Crystal, Space group, System, Theory, d_max from C to its first coordination shell [Å], Relative volume variation [%]
GeSi3C3Sn, Pm, at 10 GPa, DFT-LDA, 1.905, -5.795